DFT results

[DFT (PBEsol)] Mg2VO4 [Fd-3m], Mn substituting for V, 1 in 4: length of lattice vector a = 8.356 Å, average nearest-neighbor distance at the 4-coordinate dopant site = 1.941 Å, volumetric strain based on volume per atom = 1.028 %
[HSE06+D3] trigonal PbZnTe2 [P3m1, no. 156], nanosheet, 1L nanosheet: electron effective mass m* = 0.14 m_e
[CAM-B3LYP] Ba2FeNbO6 [Fm-3m], N substituting for O, 1 in 24 (remark: not the ground state): theoretical largest E_g near the Fermi energy = 3.991 eV, theoretical gap between the highest occupied and lowest unoccupied levels = 3.991 eV, net spin magnetic moment per cell = 19 Bohr magnetons, largest local spin magnetic moment μ_spin = 4.198 Bohr magnetons
[DFT (PBEsol)] rhombohedral AgTlO2(11-20) surface [R-3m, no. 166], thickness t = 3.4 Å: CBM depth below vacuum = 4.98 eV